When HfCl4 adsorbed on a full inhibitor layer of butanoic acid (bound by nPrCOOH → C4H7O2* + ½ H2; 6.1 per nm²) on bare Cu(111) (1.48 nm² cell, gas at 10 Pa) is calculated with transition-state theory on rev-vdW-DF2//r2SCAN+rVV10 (remark: not checked against measurements; with estimated vibrations), the log10 θeq of the intact molecule at 250 °C, neglecting reactions is -10.3.

We ran transition-state theory on optB88-vdW//r2SCAN+rVV10 on bis(ethylcyclopentadienyl)ruthenium adsorbed on a full inhibitor layer of hexanethiol (bound by HexSH → C6H13S* + ½ H2; 5.7 per nm²), less one molecule per cell, on pristine Ru(0001) (10 Pa gas pressure, 1.57 nm² cell) (remark: not checked against measurements; with estimated vibrations) and found that its log10 θeq of the intact molecule at 250 °C, neglecting reactions is -7.0.